At the r2SCAN level, interstitial O in amorphous In-Ga-Zn oxide (In:Ga:Zn = 1:3:6) (at a site where it rests at charge 0 as a peroxide ion, with O bonded to Zn at 2.04 Å, In at 2.27 Å, Zn at 2.34 Å, and O bonded to Zn at 1.99 Å, Zn at 2.12 Å) (remark: a learned potential made the glass; not checked against measurements, and a related check on crystals missed; the RPA puts such levels lower in energy; one site in one model) shows a transition level below conduction band (0/-2) of 0.86 eV.
According to rev-vdW-DF2, the band of the Si-N stretch of NH2 bonded to Si (mixed with the motion of the slab's own bonds; 3 modes per cell) at the reacting site before the step N-H* + Hf(NMe2)4 → N-Hf(NMe2)3* + HNMe2 on β-Si3N4(0001) with surface densities of 6.0 nm⁻² for NH2 and 6.0 nm⁻² for NH (A_cell = 1.5 nm²) (remark: such values missed their lab check in r2SCAN+rVV10) has a harmonic wavenumber (intensity-weighted mean) of 807 cm-1.
According to transition-state theory with Eckart tunneling on ωB97M-V//ωB97X-D3(BJ), the gas-phase protolysis RhCp(CO)2 + HCOOH → Rh(HCOO)(CO)2 + CpH (remark: this method missed its lab check on rates; part of the path wasn't followed, so the barrier may be higher) has a log10 of the reaction probability per collision (100 °C, high-pressure limit) of -18.9, a log10 of the reaction probability per collision (200 °C, high-pressure limit) of -16.3, a log10 of the reaction probability per collision (300 °C, high-pressure limit) of -14.5 and a log10 of the reaction probability per collision (400 °C, high-pressure limit) of -13.2.
At the r2SCAN level, the Σ53 (6-41)[11-2] symmetric tilt grain boundary in bcc W (remark: this method missed its lab check) shows a grain boundary energy of 2.862 J/m² and an excess volume per area of 0.34 Å.
According to r2SCAN+rVV10, a single He atom on freestanding graphene with a pore formed by removing one C₆ ring and replacing the 6 edge atoms with O (at the TS for diffusion through the layer) has a deformation energy of the sheet of 0.00 eV and a net spin moment of 0.00 μB.
At the TASK on r2SCAN geometries level, InGaZnO4 (R3m) with Ta on 6.25% of the In sites (7.7×10²⁰ cm⁻³) (crystal with Ga and Zn in separate layers, periodic array of neutral dopants, at the undoped r2SCAN lattice, no spin-orbit coupling) (remark: not checked against measurements; the mass is rough, as the band is strongly mixed) shows a band velocity relative to the undoped band's (corrected for the array's band folding, at the Fermi surface) of 0.84.
According to binary-encounter-Bethe (BEB) theory on Hartree-Fock orbitals with an ωB97M-V threshold, gaseous MoCp2(NH2)2 (name: diamidobis(cyclopentadienyl)molybdenum) (remark: not checked against measurements; Hartree-Fock's electronic state may differ from DFT's) has a total electron-impact ionization cross section at 8 eV of 0.558 Å², a total electron-impact ionization cross section at 10 eV of 1.84 Å², a total electron-impact ionization cross section at 12 eV of 3.78 Å², a total electron-impact ionization cross section at 15 eV of 7.06 Å², a total electron-impact ionization cross section at 20 eV of 13.6 Å² and a total electron-impact ionization cross section at 30 eV of 23.3 Å².
At the r2SCAN (VASP) level, phosphorus on an arsenic site at a coherent twin boundary (CTB) on (111) in boron arsenide in F-43m (rotational twin, defect charge q = 0) shows a relaxation volume (far from the fault) of -4.5 Å³.
According to r2SCAN with a full core hole, an O atom (neighbours Ga at 1.84 Å (which has 4 O), Ga at 1.85 Å (5 O), Zn at 2.04 Å (4 O)) in InGaZnO4 (amorphous, quench rate = 3 K/ps) (quenched sample no. 4, free of defects, convolved with a 1 eV broadening function, energies calibrated on the observed peak of ZnO) (remark: such values missed their lab check; a learned potential made the glass) has an onset of the O K-edge absorption (where the cross-section reaches 0.25 Mb) of 532.99 eV, a centroid of the O K-edge absorption (over 528 to 548 eV) of 538.35 eV, a peak energy of the O K-edge absorption (1st of 2 peaks) of 535.3 eV and a peak energy of the O K-edge absorption (2nd of 2 peaks) of 537.2 eV.
According to r2SCAN+rVV10, a Cl atom (in Cl2MoO; bonded to Mo) of the adsorbed product of the step O-MoOCl3* + H → O-MoOCl2* + HCl (earlier: MoOCl4 binds at O-H and loses Cl as HCl) on OH-terminated α-cristobalite SiO2(101) bearing 4.9 single Si–OH groups per square nanometer (adsorbate coverage of 0.61 per nm²) (remark: the product may have lower forms) has a bond length Cl-Mo of 2.29 Å and a height above the adsorbate-free surface's top heavy atom of 2.6 Å.
According to rev-vdW-DF2, the reaction Ti(CH3CH(CH3)O)3* → Ti(CH3CH(CH3)O)2* + CH3CH(CH3)O* on Al-terminated γ-TiAl(110) (remark: this method missed its lab check; the program warned about an electronic state) has an activation barrier from the adsorbed reactant of 0.93 eV.
According to transition-state theory on optB88-vdW//r2SCAN+rVV10 (no better than guessing on published processes), the initial uptake of RuO4 after the inhibitor butylphosphonic acid (100 Pa; a layer with a one-molecule gap in each cell wherever it stays) on clean ruthenium (0001) versus OH-terminated amorphous SiO2 (4.1 OH/nm²) (at 10 Pa precursor) (remark: r2SCAN+rVV10 missed its lab check on sticking probabilities; first steps on ideal surfaces, not a film's selectivity; one patch of a glass that a learned potential made; the slab has a lower form; this approach missed its lab check on selectivity; uptake on Ru(0001) is rough) has a log10 of the uptake rate on Ru(0001) over that on SiO2 (150 °C) of 7.7 and a log10 of the uptake rate on Ru(0001) over that on SiO2 (250 °C) of 6.9.
At the B2GP-PLYP-D3(BJ)//ωB97X-D3(BJ) level, the gas-phase dissociative electron attachment e⁻ + GaMe(OiPr) → GaMe + OiPr⁻ (remark: not checked against measurements) shows a thermochemical threshold energy at 0 K of 0.69 eV.
At the r2SCAN level, a Zn atom (bonded to 4 O; 2.71 Å from the defect) at interstitial H (charge -1; as a hydroxyl; nearest metals Zn at 2.5 Å, Zn at 2.5 Å, Zn at 2.7 Å, In at 2.9 Å and Zn at 3.1 Å) in amorphous ternary oxide containing indium and zinc in a mole ratio of 1 to 2 (remark: such values missed their lab check; a learned potential made the glass; it may ionize in a larger cell; metals trap two of the electrons, and in HSE06 such forms are almost never as stable as charge +1; includes a lasting rearrangement of the glass) shows a quadrupole coupling C_Q of ⁶⁷Zn of -22.2 MHz and a field-gradient asymmetry η of 0.61.
According to PBEsol, interstitial N in a stack of amorphous Al2O3 between W(110) electrodes with 6.2 more O per nm² (1.3 angstrom from the electrode's outer atomic plane at interface no. 1, 8.8×10¹³ per square centimetre) (remark: one site in one model; the defect moves or rebonds away from this site) has a number of Bader electrons that the electrode gains from the defect of -1.22 and a Bader charge of the N atom of -1.64 e.
At the r2SCAN level, NbOsTe4 in Pmn21 (r2SCAN structure, axes a < b < c) (remark: without dispersion, so weakly bound layers or chains may lie too far apart) shows a product ρλ of resistivity and mean free path (constant mean free path, along a) of 28.4 ×10⁻¹⁶ Ω m², a product ρλ of resistivity and mean free path (constant mean free path, along b) of 97.4 ×10⁻¹⁶ Ω m², a product ρλ of resistivity and mean free path (constant mean free path, along c) of 175 ×10⁻¹⁶ Ω m² and a product ρλ of resistivity and mean free path (constant mean free path, from the conductivity's mean over directions) of 58.6 ×10⁻¹⁶ Ω m².
At the r2SCAN level, W on Ga's site in zinc-blende GaAs in F-43m shows a distance from the W atom to its nearest neighbour, As (charge +1) of 2.47 Å, a displacement of the W atom from the lattice site (charge +1) of 0.06 Å, a distance from the W atom to its nearest neighbour, As (charge -1) of 2.40 Å and a displacement of the W atom from the lattice site (charge -1) of 0.01 Å.
At the r2SCAN level, Ge-doped Si (Fd-3m, 2.3×10²⁰ cm⁻³, 0.463 at.% substitutional Ge) (periodically repeated neutral dopants, lattice constants fixed at the undoped r2SCAN values) (remark: the relaxation didn't fully converge) shows a mean linear lattice strain if the cell were freed of 0.018 % and a linear lattice strain per dopant density of 0.76 Å³.
At the r2SCAN+rVV10 level, the reaction Mo(MeCp)(CO)2(NO) → C8H6MoNO3* + H* (by C-H scission; Mo(MeCp)(CO)2(NO) = dicarbonyl(methylcyclopentadienyl)(nitrosyl)molybdenum) on clean (111) surface of copper (slab cell with a surface area of 0.88 nm²) (remark: not checked against measurements) shows a reaction energy (from the separated reactants to the adsorbed products) of -0.81 eV.
According to B2GP-PLYP-D3(BJ)//ωB97X-D3(BJ), the gas-phase dissociative ionization e⁻ + InH(NMe2) → In(NMe2)⁺ + H + 2 e⁻ (remark: not checked against measurements) has a thermochemical threshold energy at 0 K of 7.80 eV.
At the RPBE level, ordinary Zn–O bond in the vicinity of the interface of amorphous HfO2 on amorphous InGaZn4O7 (1.9 Å into the amorphous InGaZn4O7 from interface 2, total charge 0, reaction: Zn-O + H2 → Zn-H + H-O) (remark: one path at one site in one model; may include a change elsewhere in the stack; not checked against measurements) shows an energy of the initial state relative to the neutral site alone and H2 in the gas of 0.57 eV, an energy of the transition state relative to the neutral site alone and H2 in the gas of 1.36 eV and an energy of the final state relative to the neutral site alone and H2 in the gas of 1.10 eV.
According to HSE06, a V(N) center in sinoite (disilicon dinitride oxide) (μ_tot(q = -1) = 0 μB, μ_tot(q = -2) = 1 μB) has a transition level above valence band (-1/-2) of 6.13 eV and a transition level below conduction band (-1/-2) of 0.47 eV.
According to PBEsol ΔSCF on r2SCAN+rVV10 geometries, a C atom (in C5HF6O2; bonded to 3 F and C; one of 2 alike) of reacted hexafluoroacetylacetone (enol) (split into C5HF6O2 (on Zr) and H (on O)) on ZrO2(-111) (monoclinic, clean surface) (adsorbate coverage of 0.75 per nm²) (remark: its lab check passed, but had no case like this; other products may be lower) has a core-level C 1s binding energy (from the vacuum level of the adsorbate-free surface, calibrated to one measured line) of 297.49 eV.
According to PBE0-D3(BJ) on r2SCAN+rVV10 geometries, one NO molecule in borophosphosilicate glass (BPSG) with 3 B and 2 P atoms per 14 Si atoms (Si28B6P4O75 cell) (at the minimum-energy site of one simulation cell, centre 3 Å from the closest atom of the guest-free glass, closest contact O···O = 2.86 Å) (remark: not checked against measurements; the glass is a bond-switching model; the search can miss sites where the gas takes an electron or reacts) has a solution energy (from the free gas, negative if bound) of -0.27 eV.
According to PBE0-D3(BJ) on r2SCAN+rVV10 geometries, one Ar atom in OSG network (SiCOH) of composition Si32C16O48H32 whose bridging units are 25% CH2 (one cell's bottleneck, ring composition 8 Si, 2 C, 6 O, center 1.72 Å from the nearest unperturbed host atom, shortest guest–host distance 2.66 Å (Ar–H)) (remark: not checked against measurements; the glass is a bond-switching model) has a barrier to permeation (highest point of the easiest path through the glass, relative to the free gas) of 0.69 eV and a barrier to diffusion (highest point of the easiest path through the glass, relative to the lowest site) of 0.90 eV.
At the r2SCAN + transition-state theory with r2SCAN vibrations level, the Al adatom on Al/Cu-terminated θ-CuAl2(101) (surface atoms repositioned to the most stable arrangement identified in the cell of the ideal termination) (remark: this method missed its lab check on pure metals' adatoms; this form of the face wouldn't be stable in equilibrium; the path runs obliquely to this direction) shows a log10 of the defect's own diffusion coefficient in cm²/s at 300 °C (along [-1-11]) of -6.8, a log10 of the surface mass-transport diffusivity δD in cm³/s at 100 °C (along [-1-11], stoichiometric crystal) of -25.9, a log10 of the surface mass-transport diffusivity δD in cm³/s at 300 °C (along [-1-11], stoichiometric crystal) of -19.8 and a log10 of the surface mass-transport diffusivity δD in cm³/s at 400 °C (along [-1-11], stoichiometric crystal) of -18.0.
According to B2GP-PLYP-D3(BJ)//ωB97X-D3(BJ), the gas-phase dissociative ionization e⁻ + PH(NHMe)2 → PH(NHMe) + NHMe⁺ (rearranged) + 2 e⁻ (remark: not checked against measurements) has a thermochemical threshold energy at 0 K of 9.03 eV.
According to detailed balance with unit sticking on optB88-vdW//rev-vdW-DF2, CH3CH(CH3)CH(CH3)CH3 adspecies on the Al termination of RuAl(100) (remark: the same calculation in rev-vdW-DF2 missed its lab check on binding energies) has a log10 of the desorption rate constant in s⁻¹ (200 °C) of 9.7, a log10 of the desorption rate constant in s⁻¹ (300 °C) of 10.7 and a log10 of the desorption rate constant in s⁻¹ (400 °C) of 11.4.
At the HSE06 level, polar orthorhombic (space group No. 29) HfO2 co-substituted with La (6.25% of cation sites) and Y (6.25% of cation sites) plus compensating O-site vacancies (3.12% of O sites) (fully relaxed Hf28La2Y2O62 supercell, one special quasi-random structure) (remark: not checked against measurements) shows a mean optical permittivity of 4.32.
According to r2SCAN+rVV10, an N atom (in C2H6N; bonded to 2 C, and to Si of the surface) of reacted Sn(NMe2)4 (split into C6H18N3Sn (on Ge) and C2H6N (on Si)) on Si0.5Ge0.5(100)-(2×1) with the dangling bond of every dimer atom saturated by one H (adsorbate coverage of 0.82 per nm²) (remark: one random arrangement of the alloy; other products may be lower) has a shortest bond length N-C of 1.45 Å, a longest bond length N-C of 1.46 Å, a bond length N-Si (to the surface) of 1.73 Å and a height above the adsorbate-free surface's top heavy atom of 1.6 Å.
According to ωB97M-V/SMD//B3LYP-D4, the intermediate in the aqueous cleavage of the Si-Si bond of Si(SiH3)2F-SiH3 (a cluster model of silicon) by water (3 further explicit waters, in pure water, associative path; at this point: adduct) has a Si-Si Wiberg bond order (bond to the leaving group) of 0.95, an intrinsic atomic orbital charge on the central Si of 0.60 e, an intrinsic atomic orbital charge on the leaving Si of 0.36 e and a Si-O Wiberg bond order (new bond) of 0.44.
According to transition-state theory on optB88-vdW//r2SCAN+rVV10, the reaction [C4H9S]* + Mo(C6H6)2 → [C4H9S]Mo(C6H6)* + C6H6 at a full inhibitor layer of butanethiol (bound by BuSH → C4H9S* + ½ H2; 5.6 per nm²) on clean TiN(100) (lateral cell area 1.78 nm², under 10 Pa of gas) (remark: not checked against measurements; a structure isn't fully relaxed; from a constrained structure, not a true saddle; its electronic state is in doubt; the final products' energy is unknown; the reference layer relaxed to a lower form; with estimated vibrations) has a log10 of the net rate per site in s⁻¹, ignoring competing reactions (150 °C) of -63.2, a log10 of the net rate per site in s⁻¹, ignoring competing reactions (250 °C) of -51.1 and a log10 of the net rate per site in s⁻¹, ignoring competing reactions (350 °C) of -42.8.